Calculated properties

Fr5HF4 [No. 87]; DFT (r2SCAN); formation energy from the elements -2.25 eV atom⁻¹
PtTeCl2 [No. 2]; r2SCAN+rVV10; formation energy from the elements -0.63 eV atom⁻¹